Computed values

crystal, symmetry, system, functional, remark, result
defect chalcopyrite HgGa2S4, I-4, "(100) surface, ending in half a plane of S over half a plane of S and HgGa2, from the bulk band edges", r2SCAN meta-GGA, -, ionization potential 7.14 eV
monoclinic O20Sn9Ti, C2/m, H at an interstitial site, r2SCAN with HSE06 band edges, further charges may be stable, emission width at 300 K (hole capture at charge 0) 0.60 eV
stannite Cu2CdGeSe4, I-42m, "Mg on Cu's site, in the growth that favours it most", r2SCAN with HSE06 band edges, further charges may be stable, formation energy with Fermi level in mid gap 0.37 eV
cubic magnesium telluride (210) surface, F-43m, "top layer a half layer of Mg, then Te", r2SCAN+rVV10, -, outer atoms move out from slab middle (Mg) -2.46 Å
monoclinic Y2O3, C2/m, "(100) surface, ending in half a plane of O over YO, from the bulk band edges", r2SCAN meta-GGA, -, ionization potential 6.49 eV
Sb2AsSe2, C2/m, "As and Sb on each other's sites, charge: 0", r2SCAN+rVV10, -, energy to exchange two nearby atoms 0.25 eV
monoclinic CuLa2S4, P2_1/c, -, r2SCAN meta-GGA, -, nearest neighbours (S–S) 2.11 Å; nearest neighbours (Cu–S) 2.22 Å; nearest neighbours (La–S) 2.87 Å
cubic CdNi4Pr (111) surface, F-43m, "top layer Cd, then 3 Ni", r2SCAN meta-GGA, -, work function 3.81 eV